DFT results

According to GW (G0W0@PBE), ordered Cd0.5Zn0.5S0.75Se0.25 (P3m1) has a computed band gap of 2.08 eV.

According to PBEsol, tausonite (STO) (-0.75% biaxial strain in the (001) plane) has a computed band gap of 1.80 eV. Experiment gives unstrained SrTiO3 (perovskite, Pm-3m) a band gap of 3.3 eV.